Calculations on a Co substitutional on Zn in cubic MgZn7Se8 (F-43m) (ordered alloy, Wyckoff position 4b, coordinated by 4 Se at an average distance of 2.47 Å) with HSE06 yield a nearest-neighbour Co–Se distance, charge state 0 of 2.46 Å and an off-centre displacement of the Co atom at charge 0 of 0.01 Å.